crystal & symmetry & case & theory & remark & result \\
\hline
NaGaO2 & I-42d, tetragonal & - & HSEsol & - & calculated bandgap energy 4.38 eV \\
Mg3ZnSe4 & P-43m & at 10 GPa & MN15-L & - & calculated lowest direct bandgap 3.344 eV \\
Ca2Ni3Sn & R-3m & - & SevenNet-l3i5 (machine-learned potential) & - & minimum optical phonon frequency ω_min at the Γ point (imaginary modes negative) -31.23 cm⁻¹ \\
ordered Hg0.8Mg0.2Se0.4Te0.6 & Imm2, orthorhombic & - & PET-OMat-S (machine-learned potential) & without LO-TO splitting & ω_max(Γ) 251 cm⁻¹ \\